Q: What does r2SCAN give for a v$_\text{Ba}^{×}$ center in BaN$_{10}$Si$_7$ (space group No. 7) (Ba-rich)?
A: The energy of formation is 8.6 eV.